Calculated properties

LaSi (Cmcm, no. 63) was studied in r2SCAN meta-GGA, where its linear strain along a (%) per 1% increase in volume equals 0.29, its axial strain εb (%) at a volume strain of 1% equals 0.50 and its Δc/c (%) per 1% ΔV/V equals 0.21.